First-principles data

Task: estimate the LAK on r2SCAN geometries result for an O atom (bonded to 1 In and 2 Ga; to 2 In and 2 Ga without the defect; 1.64 Å from the defect) at interstitial H (charge -1; as a hydroxyl; nearest metals Zn at 2.4 Å, Ga at 2.5 Å, In at 2.5 Å, In at 3.0 Å and Ga at 3.2 Å) in amorphous 2:2:1 indium-gallium-zinc oxide (remark: such values missed their lab check; a learned potential made the glass; it may ionize in a larger cell; metals trap two of the electrons, and in HSE06 such forms are almost never as stable as charge +1; the sign means little, as η is near 1).
Answer: C_Q(¹⁷O) 3.67 MHz

Q: What does LAK on r2SCAN geometries give for an O atom (neighbours Ga at 1.83 Å (which has 4 O), Zn at 1.90 Å (4 O), Ga at 1.96 Å (3 O); 2.8 Å from the defect) at interstitial H (charge -1; as H on metal; nearest metals Ga at 1.5 Å, Ga at 3.6 Å, Ga at 3.6 Å and Zn at 3.9 Å) in low-density amorphous InGaZnO4 (4.75 g/cm³) (remark: such values missed their lab check; a learned potential made the glass; usually not the lowest form at this charge)?
A: The C_Q(¹⁷O) is 5.32 MHz and the EFG asymmetry parameter η is 0.48.